According to r²SCAN+rVV10, KMgAlSb₂ (potassium magnesium aluminum antimonide) (C2/m, monoclinic) has a density of states effective mass for electrons of 0.87 m_0, a N_c at room temperature of 2e+19 cm^-3, a spacing of the two lowest CBs of 0.08 eV, an effective hole mass of 0.64 m_0, a hole density-of-states effective mass of 2.8 m_0 and a VB effective density of states at room temperature of 1.2e+20 cm^-3.

According to r²SCAN+rVV10, Cs₃In₂I₇ (cesium indium iodide) (I4/mmm, tetragonal) has an unscreened plasma frequency of 2.34 eV, a root-mean-square Fermi velocity of 7.95 ×10⁵ m/s, a product of resistivity and mean free path of 72.1 ×10⁻¹⁶ Ω m², an ω_p,min of 0.16 eV, a plasma frequency along the direction where it is highest of 2.86 eV and a ρλ product along the best axis of 48.2 ×10⁻¹⁶ Ω m².